K$_{4}$AuCl$_{3}$ (potassium gold chloride) in Pm-3m by LDA => hole mass (harmonic mean over directions) 2.509 m_e, shear modulus (Hill average) 10.20 GPa, Young's modulus (Hill average) 26.49 GPa, elastic constant C11 53.47 GPa, elastic constant C12 6.11 GPa, elastic constant C44 5.33 GPa
hexagonal InGaO$_{3}$, -0.75% uniaxial strain along [11-20] by r2SCAN+D4 => computed band gap 2.3 eV [experimental value: unstrained InGaO3 (β-Ga2O3 type, C2/m): band gap = 3.3 eV (approximate)]
MgZn$_{2}$SSe$_{2}$ in Cm, on the lattice of CdZn2SSe2 by HSEsol => computed smallest direct gap 2.663 eV
BaSrCdTeO6 in Cm by BLYP => electron effective mass 0.38 m_e
BaMgAgGe$_{2}$ (barium magnesium silver germanide) in I-4m2 by PET-OMAD-S (machine-learned potential) => volume 23 Å³/atom
intermetallic SrRu$_{3}$Ga$_{2}$ in P6/mmm by HSE06 => magnetic moment 0.6 μB/atom
Zn3Y in Pm-3m by r²SCAN => density of states within about 0.2 eV of the Fermi level 0.745 states/eV per atom, mean Fermi velocity 5.467 10⁵ m/s, Drude plasma energy (mean over directions) 6.477 eV, resistivity times mean free path, ρλ (mean over directions) 7.995 10⁻¹⁶ Ω m²
InGaAlN$_{3}$ (indium gallium aluminum nitride) in Cmc2$_{1}$ by PBEsol => volume 12 Å³/atom
Hf2Ti2O in P4/mmm, +2% uniaxial strain along [110] by PBEsol (remark: without LO-TO splitting) => highest zone-center phonon 502 cm-1
MgZr$_{3}$N (magnesium zirconium nitride) in Pmmm, -1.2% uniaxial strain along [100] by LDA => computed band gap 0.0 eV
ordered In$_{0.25}$Ga$_{0.75}$As in Pmm2, +0.5% biaxial strain in the (010) plane by LDA => volume 24 Å³/atom
Ca2CdAsSb in Cmc21 by r²SCAN => lowest optical phonon at the zone centre (negative if imaginary) 54.71 cm⁻¹